Computed values

r²SCAN predicts that CaO2 in C2/c has a strongest infrared line of 314 cm-1, a strongest infrared line's intensity of 317 km/mol, a total infrared intensity of 969 km/mol and a highest polar longitudinal frequency of 504 cm-1.
r²SCAN predicts that Ca5As3F in I4/mcm has a strongest infrared line of 76 cm-1, a strongest infrared line's intensity of 574 km/mol, a total infrared intensity of 3774 km/mol and a highest polar longitudinal frequency of 365 cm-1.
r²SCAN gives Co2B in I4/mcm (absolute temperature 300 K) a cubic forces at classical thermal displacements percent of harmonic of 14, a four phonon percent of heat carrying phonons scattering of 13 and a tunnelling percent of conductivity of 1.
r²SCAN predicts that CaTiN2 in Pmmn has a rms displacement along one axis at 298 K (Ca) of 0.091 Å, a rms displacement along one axis at 298 K (Ti) of 0.060 Å and a rms displacement along one axis at 298 K (N) of 0.088 Å.
HSE06 predicts that YMgGaS4 in Imma has an electronic permittivity of 5.61, a refractive index of 2.37, a birefringence of 0.017, a reflectance below the gap of 0.165 and an electronic polarisability of 21.9 Å³ per formula unit.
HSE06 + spin-orbit coupling predicts that electrons in AgInZrS4 in Imma has a highest power factor over relaxation time (300 K) of 6.2 ×10¹⁰ W/(m K² s), a highest power factor over relaxation time (600 K) of 17 ×10¹⁰ W/(m K² s) and a highest power factor over relaxation time (900 K) of 28 ×10¹⁰ W/(m K² s).
r²SCAN gives LaHfO2N in I212121 an electronic permittivity of 5.81, an ionic permittivity of 37.3, a refractive index of 2.41, a birefringence of 0.142, a reflectance below the gap of 0.171 and an electronic polarisability of 10.2 Å³ per formula unit.
r²SCAN+U gives Ba3MnTa2O9 in P-3m1 a highest phonon frequency of 825 cm-1, a highest longitudinal phonon frequency at gamma of 816 cm-1, a mean phonon frequency of 293 cm-1, a Debye temperature of the mean phonon frequency of 561 K, a widest phonon gap of 50 cm-1 and a zero point energy of 54.4 meV/atom.
r²SCAN + spin-orbit coupling predicts that electrons in C4H12F2Ga2N2O8P2 in P-1 has a highest power factor over relaxation time (300 K) of 3.7 ×10¹⁰ W/(m K² s), a highest power factor over relaxation time (600 K) of 9.9 ×10¹⁰ W/(m K² s) and a highest power factor over relaxation time (900 K) of 17 ×10¹⁰ W/(m K² s).
r²SCAN gives Ca2Ti7O16 in R-3 a highest polar longitudinal frequency of 779 cm-1.
r²SCAN gives RbLiCrO4 in P31c a formation energy of -2.16 eV per atom.
r²SCAN+rVV10 and r²SCAN predicts that CaLaAsSe in R3m has a strongest infrared line of 170 cm-1, a strongest infrared line's intensity of 835 km/mol, a total infrared intensity of 1542 km/mol and a highest polar longitudinal frequency of 248 cm-1.